{"formula": "trigonal RuNi6Ag3", "sg": "P3m1", "xc": "PBEsol", "calculated energy gap [eV]": 0.0}
{"formula": "rhombohedral MgZnPbVO6", "sg": "R3", "xc": "PBEsol+SOC", "calculated energy gap [eV]": 0.0}
{"formula": "rhombohedral Cu2NiSn", "sg": "R3m", "case": "P = 2.5 GPa", "xc": "HSE06", "calculated energy gap [eV]": 0.0}
{"formula": "orthorhombic BaPtO3", "sg": "Cmcm", "xc": "r²SCAN", "calculated energy gap [eV]": 1.0}
{"formula": "monoclinic MgPb3S4", "sg": "C2/m", "case": "+2% (001) biaxial strain", "xc": "HSE06", "calculated energy gap [eV]": 1.5}
{"formula": "Cd3MgS2Se2", "sg": "Cmmm", "xc": "HSE06", "calculated energy gap [eV]": 0.6}
{"formula": "Hf3Sn2S3Se7", "sg": "P3m1", "xc": "HSE06", "calculated energy gap [eV]": 1.3}
{"formula": "C6H22Br4N2Sn", "sg": "P-1", "case": "at 3 GPa", "xc": "rVV10", "calculated energy gap [eV]": 3.7}
{"formula": "hexagonal Nb2Mn3Pt", "sg": "P6_3/mmc", "xc": "HISS", "remark": "doubtful: it relaxed to a cell whose proportions differ from the given one's by over 8%", "calculated energy gap [eV]": 0.0}
{"formula": "PbGe3Te4", "sg": "Pm", "xc": "SCAN0", "remark": "doubtful: the cells may differ in a second way, such as a distortion that only some of them made, so their differences needn't come from the stated change", "calculated energy gap [eV]": 1.6}
{"formula": "HfMo2VO8", "sg": "C222", "xc": "SCAN", "remark": "not the ground state", "calculated energy gap [eV]": 0.0}
{"formula": "Mn6GaGe", "sg": "P4/mmm", "case": "+1% biaxial strain in the (100) plane", "xc": "HSE06", "calculated energy gap [eV]": 0.0}
{"formula": "triclinic CoAg2Sb8", "sg": "P-1", "case": "keeping the CoNi2Sb8 lattice", "xc": "BEEF-vdW", "calculated energy gap [eV]": 0.0}
{"formula": "tetragonal RbKAs6", "sg": "I422", "xc": "MGGAC", "calculated energy gap [eV]": 0.0}
{"formula": "monoclinic C6F4I2", "sg": "P2_1/c", "case": "+2% (001) biaxial strain", "xc": "HSE06+D3", "calculated energy gap [eV]": 4.0}
{"formula": "ScInSeTe2", "sg": "R-3m", "case": "R-3m order with 0% unlike pairs", "xc": "rev-vdW-DF2", "calculated energy gap [eV]": 0.0}
{"formula": "monoclinic HfTiS4", "sg": "C2/m", "xc": "HSE06+D3(BJ)", "calculated energy gap [eV]": 1.1}
{"formula": "tetragonal Zr3W2", "sg": "I4/mmm", "case": "uniaxially strained by -1.6% along [001]", "xc": "HSE06", "calculated energy gap [eV]": 0.0}
{"formula": "rhombohedral Mg2GaVO6", "sg": "R3", "case": "keeping the Mg2InVO6 lattice", "xc": "evGW0@r2SCAN", "calculated energy gap [eV]": 4.5}
{"formula": "rhombohedral In2B2Al3As7", "sg": "R3m", "case": "-3% (0001) biaxial strain", "xc": "LDA", "calculated energy gap [eV]": 0.0}
{"formula": "AuRhSe2", "sg": "P63/mmc", "xc": "HSE06", "calculated energy gap [eV]": 0.9}
{"formula": "cubic KTaO3", "xc": "LDA", "calculated energy gap [eV]": 2.1, "experimental value": "band gap = 3.6 eV (n-type)"}
{"formula": "tetragonal Ta2Nb3", "sg": "I4/mmm", "case": "keeping the Ta2Mo3 lattice", "xc": "mBEEF", "calculated energy gap [eV]": 0.0}
{"formula": "cubic MoSe2", "sg": "Pa-3", "xc": "r2SCAN+SOC", "calculated energy gap [eV]": 0.0, "experimental value": "MoSe2 (2H, P63/mmc): band gap = 1.1 eV (bulk, indirect)"}
{"formula": "orthorhombic NbNiPt", "sg": "Pma2", "xc": "HSE06", "calculated energy gap [eV]": 0.0}
{"formula": "trigonal AlBN2", "sg": "P3m1", "xc": "HSE06", "calculated energy gap [eV]": 5.5}
{"formula": "orthorhombic Cd2MgSe3", "sg": "Immm", "xc": "M08-SO", "calculated energy gap [eV]": 2.9}
{"formula": "cubic KYHfTiO6", "sg": "F-43m", "case": "P = 2 GPa", "xc": "HSE06", "calculated energy gap [eV]": 3.8}
{"formula": "trigonal Ga5Al3Se7S", "sg": "P3m1", "case": "+3% shear, axes [11-20] and [0001]", "xc": "rev-vdW-DF2", "calculated energy gap [eV]": 0.7}
{"formula": "Rb3KNa2Li2Te4", "sg": "Fmm2", "xc": "HSE06", "calculated energy gap [eV]": 2.9}
{"formula": "monoclinic BaSr3Pt4Te4", "sg": "C2/m", "xc": "HISS", "calculated energy gap [eV]": 0.0}
{"formula": "Ca2Ni3", "sg": "P-3m1", "case": "on the lattice of Sr2Ni3", "xc": "HSE06", "calculated energy gap [eV]": 0.0}